First-principles data

According to PBE0-D3(BJ)/SMD//B3LYP-D4, the aqueous cleavage of the Si-O bond of Si(OH)F2-OSiH3 (a cluster model of SiO2) by HF (no further explicit waters, etchant at 1 mol/L, associative path) (remark: this method missed its lab check; in ωB97M-V/SMD it lies below a neighboring minimum, so is no barrier from that side) has a Gibbs free energy change from the isolated reactants to transition state 3 (silicon–oxygen bond scission) at 25 °C of 20.8 kJ mol⁻¹.
At the PBE0-D3(BJ) on r2SCAN+rVV10 geometries level, the reaction Si-O + H2S → Si-SH + H-O of one molecule with one Si-O bond in amorphous porous organosilicate (SiCOH) with a 2:3 molar ratio of methyl groups to silicon (Si27C18O45H54 structural model) (at one 1.63 Å bond picked as typical, with the attacked Si bonded to 3 O and 1 C, and the leaving O to 2 Si at an angle of 143° to the bond) (remark: the glass is a bond-switching model) shows a computed HOMO–LUMO gap at Γ of the initial molecule-free cell of 7.82 eV, a computed Γ-point electronic gap of the cell in the initial state (molecule in place, not yet reacted) of 6.55 eV, a computed Γ-point band gap of the cell at the transition state of 6.07 eV and a computed zone-center band gap of the reacted supercell of 6.63 eV.
According to LAK on r2SCAN geometries, an In atom (bonded to 5 O at 2.04 to 2.22 Å) in amorphous In2O3 (defect-free, quenched sample 7) (remark: such values missed their lab check, which had only other elements; a learned potential made the glass) has an indium-115 quadrupolar coupling C_Q of -166 MHz.
According to ωB97M-V/SMD//B3LYP-D4, the aqueous cleavage of the Si-O bond of SiF-O at a corner of the cube Si8O12, whose other corners bear H (a cluster model of SiO2) by water (helped by H3PO4) (3 further explicit waters, etchant at 1 mol/L, associative path) (remark: this method missed its lab check) has a Gibbs free energy barrier at 25 °C (largest rise from the reactants or any preceding minimum) of 76.7 kJ mol⁻¹, a log10 of the reaction rate per bond in 1/s from the Eyring equation at 25 °C with 1 M etchant of -0.6 and a log10 of the dilute-limit bimolecular TST rate constant per bond in M⁻¹ s⁻¹ at 25 °C of -0.6.
According to HISS, an O vacancy with added S near the interface of amorphous ZrO2 on amorphous Al2O3 (0.1 Å into the amorphous Al2O3 from interface 1) (remark: one site in one model; a metastable level in HSE06; the passivant doesn't stay bonded at the defect; the defect moves or rebonds away from this site; includes a wider rearrangement of the stack; an unsure charge correction; the same calculation in HSE06 missed its lab check) has a defect level (+6/+5) above E_V of a-ZrO2 of 3.65 eV.
At the harmonic transition-state theory on RPBE//rev-vdW-DF2 level, the reaction Ir(EtCp)(chd)* → Ir(cyclo[C(CHCH3)CHCHCHCH])(chd)* + H* on Ir(211) precovered with 7.7 CO per nm² (1.82 nm² cell, chd: 1,3-cyclohexadiene) (remark: an adsorbate's ring lies on the surface, and has nearly left its metal; the barrier may be far too high, as the path may not begin at the reactant's lowest pose; may be too fast, as any rise to the separated fragments isn't counted; the reactant is unbound in this method, so this means little) shows a log₁₀ of the forward rate constant k_f (s⁻¹) at 200 °C of -10.0, a log₁₀ of the forward rate constant k_f (s⁻¹) at 300 °C of -6.1 and a log₁₀ of the forward rate constant k_f (s⁻¹) at 400 °C of -3.3.
According to RPBE ΔSCF on r2SCAN+rVV10 geometries, a surface Ta atom (bonded to 5 N, and to 2 C of the adsorbate; 0.7 Å below the adsorbate-free surface's top heavy atom) beside intact adsorbed CoCp2 on bare, distorted (100) surface of cubic TaN (coverage 0.65 per nm²) (remark: its lab check passed, but had no case like this; the thin slab distorts; the surface is metastable, as it has a lower form; partly dissociated, with a bond stretched by over 18%; the slab is probably too thin, so it may be 0.4 eV off; its calibration, in a metal, may not carry over) has a Ta 4f7/2 binding energy (referenced to the Fermi level, calibrated to one measured line) of 23.80 eV.
According to HSE06, N on B's site next to N on B's site in h-BN in P63/mmc (at the measured lattice, charge -1, spin 1/2, about C1 symmetry, nucleus: N with 1 N at 1.40 Å and 1 B at 1.41 Å, 2.21 Å from the atom with the most spin) (remark: a lower, rearranged state exists) has a smallest-magnitude principal value of the ¹⁴N hyperfine tensor of 36.4 MHz, an intermediate-magnitude principal value of the ¹⁴N hyperfine tensor of 36.8 MHz, a principal ¹⁴N hyperfine coupling constant of largest magnitude of 73.5 MHz and a core spin-polarisation contribution to the ¹⁴N Fermi contact term of -11.4 MHz.
According to LAK on r2SCAN geometries, an O atom (bonded to 2 In and 2 Zn; 3.20 Å from the defect) at an O vacancy with one H 4.6 Å away (charge -1; as H on metal; the missing O was bonded to 3 In and 1 Zn; the metals nearest to the vacant site are In at 1.7 Å, In at 2.3 Å, In at 2.5 Å, In at 2.5 Å and Zn at 3.5 Å) in amorphous InZnO_x (In/Zn = 1/1) (remark: such values missed their lab check; a learned potential made the glass; it may ionize in a larger cell; metals trap two of the electrons, and in HSE06 such forms are almost never as stable as charge +1; the sign means little, as η is near 1) has a ¹⁷O NMR quadrupolar coupling parameter C_Q of -1.76 MHz.
According to r²SCAN, Ta grain-boundary diffusion in the (20-21)[1-210] symmetric tilt GB of HCP Ru (remark: this method missed its lab check) has an activation energy for diffusion along [1-210] (including any defect formation energy) of 3.40 eV, an activation energy for diffusion along [10-1-4] (including any defect formation energy) of 4.59 eV, a change in diffusion activation energy from bulk to boundary (direction of lowest activation energy) of -1.69 eV and a lowest grain-boundary diffusion activation energy relative to bulk, including the segregation energy of -2.23 eV.
At the binary-encounter-Bethe (BEB) theory on G0W0 levels//ωB97X-D3(BJ) level, gaseous HfCl(NH2)3 (name: triamidochlorohafnium) (remark: not checked against measurements) shows a k_ion (Maxwellian electrons, k_BT = 2 eV) of 5.2e-16 m³/s, a k_ion (Maxwellian electrons, k_BT = 3 eV) of 4.1e-15 m³/s, a k_ion (Maxwellian electrons, k_BT = 5 eV) of 2.6e-14 m³/s and a k_ion (Maxwellian electrons, k_BT = 10 eV) of 1.2e-13 m³/s.
According to r2SCAN+rVV10, a surface Cu atom (bonded to O, and to O of the adsorbate; 0.6 Å below the adsorbate-free surface's top heavy atom) beside reacted MeSO3H (split into CH3O3S (on Cu) and H (on O)) on bare Cu2O (111) substrate (coverage 0.81 per nm²) (remark: another termination may be more stable; the surface is metastable, as it has a lower form; includes a rearrangement of the slab; other products may be lower) has a copper–oxygen bond length of 1.84 angstrom and a bond length between surface Cu and adsorbate O of 1.86 angstrom.
According to rev-vdW-DF2//r2SCAN+rVV10, the reaction O(surface) + Cl2(g) → 2 Cl(surface) + 1/2 O2(g) on Cl-substituted SrO-terminated tetragonal SrTiO3(001), initially bare, with 7.4 O per nm² each swapped for 2 Cl (1.21 nm² cell) (remark: not checked against measurements; a rebuilt layer, which a real surface needn't reach) has an average ΔE of reaction over the coverage range from zero to the present coverage of -1.21 eV.
According to binary-encounter-Bethe (BEB) theory on G0W0 levels//ωB97X-D3(BJ), gaseous ZrF4(C2H4) (name: (ethylene)tetrafluorozirconium) (remark: not checked against measurements) has an electron-impact total ionization cross section (TICS) at 100 eV of 13.4 Å², an electron-impact total ionization cross section (TICS) at 200 eV of 11.8 Å², an electron-impact total ionization cross section (TICS) at 500 eV of 7.55 Å² and an electron-impact total ionization cross section (TICS) at 1000 eV of 4.74 Å².
At the PBEsol ΔSCF on r2SCAN+rVV10 geometries level, a surface Rh atom (bonded to H and 9 Rh; 0.1 Å above the adsorbate-free surface's top heavy atom; one of 2 alike) beside the adsorbed product of the step C5H5* → C5H4* + H* (earlier: Cp is adsorbed alone) on bare (111)-oriented rhodium surface (coverage 1.01 per nm²) (remark: its lab check passed, but had no case like this; the product may have lower forms) shows a Rh 3d5/2 binding energy (referenced to the Fermi level, calibrated to one measured line) of 306.78 eV and a binding energy offset of the rhodium 3d5/2 photoemission peak from the substrate's own peak of -0.44 eV.
According to PBEsol ΔSCF on r2SCAN+rVV10 geometries, an O atom (bonded to 2 H, and to Zn of the surface; donating 2 H bonds to O) of intact adsorbed H2O on (0001) face of wurtzite-structure ZnO after hydroxylation, carrying 5.6 OH bridges per nm² (coverage 0.92 per nm²) (remark: not checked against measurements; the slab has an unscreened polarization field; a bond of the surface opens) has a XPS chemical shift of O 1s vs. O bonded to 2 H in H2O(g) of -4.52 eV.
According to r²SCAN, a metal with a share of the trapped electrons at an O vacancy (charge 0) in amorphous InGaO_x (In/Ga = 2/1) (remark: such values missed their lab check; a learned potential made the glass; some sites may ionize in a larger cell; some sites aren't minima in HSE06; some sites include a lasting rearrangement of the glass) has a mean absolute ⁷¹Ga quadrupolar coupling constant C_Q over 16 sites where that atom is Ga of 16.4 MHz, a minimum magnitude of C_Q(⁷¹Ga) over 16 such Ga sites of 9.1 MHz, a maximum magnitude of C_Q(⁷¹Ga) over 16 such Ga sites of 29.7 MHz, a 1σ width of the distribution of ⁷¹Ga quadrupolar coupling magnitudes C_Q over 16 sites where that atom is gallium of 5.6 MHz, a mean absolute value of the quadrupole coupling C_Q of ⁷¹Ga at the 12 sites bonded to 3 O atoms of 15.5 MHz and a mean absolute value of the quadrupole coupling C_Q of ⁷¹Ga at the 4 sites bonded to 4 O atoms of 19.2 MHz.
At the harmonic transition-state theory on r2SCAN+rVV10//rev-vdW-DF2 level, the reaction CoH(PF3)4* → Co(PF3)4* + H* on Co/Si-terminated CoSi(100) precovered with 3.8 I per nm² (1.56 nm² cell) (remark: the same calculation in rev-vdW-DF2 missed its lab check on clean surfaces' barriers; the search may have missed a lower arrangement of the layer; the slab's lower magnetic state isn't used; may be too fast, as any rise to the separated fragments isn't counted) shows a log₁₀ of the forward rate constant k_f (s⁻¹) at 200 °C of 4.6, a log₁₀ of the forward rate constant k_f (s⁻¹) at 300 °C of 6.0 and a log₁₀ of the forward rate constant k_f (s⁻¹) at 400 °C of 6.9.
According to LDA, zinc-doped ZrO2 in the polar Pca2_1 phase, Zn on 3.12% of cation sites with compensating V_O on 1.56% of O sites ((111) film at -2% biaxial strain, one quasi-random Zr31ZnO63 cell, uniform polarization reversal through the tetragonal structure) (remark: the same calculation in r2SCAN+rVV10 missed its lab check; real films switch at far lower fields) has a forward-switching intrinsic E_c, from the steepest gradient of the energy–polarization path of 8.3 MV/cm and a homogeneous-switching coercive field from the path's steepest slope, backward of 8.3 MV/cm.
At the PBE0-D3(BJ)//ωB97X-D3(BJ) level, the gas-phase protolysis Nb((CH3)3CN)(N(CH3)2)3 + CH3OH → Nb((CH3)3CN)(N(CH3)2)2(CH3O) + HN(CH3)2 (remark: the same calculation in ωB97M-V missed its lab check on transition metals' reaction enthalpies) shows a molar reaction enthalpy Δ_rH at T = 298 K of -54.7 kJ mol⁻¹.
At the r2SCAN with semicore states level, an O atom (bonded to 2 In and 1 Zn at 1.88 to 2.10 Å) in amorphous In-Ga-Zn oxide (In:Ga:Zn = 2:1:2) (defect-free, quenched sample 7) (remark: such values missed their lab check; a learned potential made the glass) shows a ¹⁷O NMR quadrupolar coupling parameter C_Q of -4.00 MHz.
At the HISS level, oxygen vacancy near the interface of silicon (001) with HfSiO4 (0.4 Å into the amorphous HfSiO4 from interface 1, the upper (001) face of Si against HfSiO4, total charge +2, reaction: H in the O vacancy + H on a nearby anion → the vacancy + H2) (remark: one path at one site in one model; not checked against measurements) shows a back-reaction barrier, E_b,rev of 0.70 eV.
According to CCSD(T)//ωB97X-D3(BJ), the gas-phase dissociative ionization e⁻ + IrH(chd) → Ir(chd) + H⁺ + 2 e⁻ (chd: 1,3-cyclohexadiene) (remark: not checked against measurements; some of this molecule's thresholds have a large triples correction) has a thermochemical onset at 0 K of 17.36 eV.
At the level of a collision-limit estimate on r2SCAN-D4//PBE0-D3(BJ), the gas-phase reaction [InMe2(OAc)]2 → 2 InMe2(OAc) (remark: not checked against measurements) shows an upper bound on log10(k∞/s⁻¹) at 200 °C of 10.1, an upper bound on log10(k∞/s⁻¹) at 300 °C of 11.8 and an upper bound on log10(k∞/s⁻¹) at 400 °C of 12.9.
According to RPBE//r2SCAN+rVV10, the reaction Ti(NH3)* + 4 F* → Ti vacancy + TiF4(NH3)(g) at a top Ti atom (originally bonded to 4 O and 2 F) on fluorinated anatase TiO2(101), with 10.3 F per nm² (1.16 nm² cell) (remark: not checked against measurements) has an energy to desorb the etch product of 0.78 eV.
At the PBEsol on HSE06 geometries level, a substitutional osmium impurity at the aluminum site in wurtzite AlN in P6_3mc, no. 186 (charge +2, spin 1/2, about Cs symmetry, nucleus: Os with 4 N at 1.87 to 2.01 Å, part of the defect and with the most spin) shows a net unpaired spin inside the atomic Voronoi polyhedron of 0.579 electrons.
According to optB86b-vdW on r2SCAN geometries, a substitutional indium impurity at the aluminum site in RuAl in Pm-3m, no. 221 (remark: not checked against measurements) has a defect formation energy of dissolved In, chemical potentials fixed by bulk In and bulk Al of 2.04 eV.
According to rev-vdW-DF2, SnSSe(S-Sn-Se)/SnSe2 in AbC BcA stacking, SnSSe on top and its atoms listed from the bottom (sites lettered from the bottom, anions in capitals, strained to a common lattice) (remark: not checked against measurements; sensitive to the choice of valence shells) has an E_rel (reference: AbC AbC stacking) of 33.18 meV per unit cell and a vdW gap d_vdW (atomic plane to atomic plane) of 3.063 angstrom.
According to HSE06, a substitutional platinum impurity at the hafnium site in HfZrO4 in P-1, no. 2 (an ordered alloy) has a d_min(Pt–O), q = -2 of 1.96 angstrom, an off-center distance of the Pt dopant, charge state -2 of 0.85 angstrom, a d_min(Pt–O), q = -4 of 1.91 angstrom and an off-center distance of the Pt dopant, charge state -4 of 1.41 angstrom.
According to rev-vdW-DF2, the band of the bend of OH bonded to Si (mixed with the Si-O stretch of OH bonded to Si; motion of the slab's own bonds; one mode per cell) at the reacting site before the step O-H* + Ir(EtCp)(cod) → O-Ir(cod)* + EtCpH (cod = 1,5-cyclooctadiene) on α-cristobalite SiO2(101) surface with 4.9 single silanol groups per nm² (1.6 nm² cell) (remark: such values missed their lab check in r2SCAN+rVV10) has a harmonic vibrational frequency of 976 cm-1.
At the r2SCAN ΔSCF on r2SCAN+rVV10 geometries level, a surface Zr atom (bonded to 6 O, and to N of the adsorbate; 1.4 Å below the adsorbate-free surface's top heavy atom; one of 2 alike) beside intact adsorbed N2H4 on bare monoclinic ZrO2(-111) (coverage 0.75 per nm²) (remark: its lab check passed, but had no case like this; its calibration, in a metal, may not carry over; less sure for a transition metal in a compound) shows a Zr 3d5/2 core ionization energy (relative to the vacuum level of the surface with no adsorbate, calibrated using one experimental peak) of 186.75 eV.
At the LAK on r2SCAN geometries level, a Ga atom (bonded to 5 O; 3.81 Å from the defect) at an O vacancy holding two H (charge +2; as one H on metal and a hydroxyl; the missing O was bonded to 2 In and 1 Ga; nearest metals Ga at 1.9 Å, In at 2.7 Å, Ga at 3.0 Å, Ga at 3.2 Å and In at 3.4 Å) in amorphous InGaO_x (In/Ga = 1/2) (remark: such values missed their lab check; a learned potential made the glass) shows a ⁷¹Ga quadrupole coupling C_Q (eQV_zz/h) of 16.3 MHz.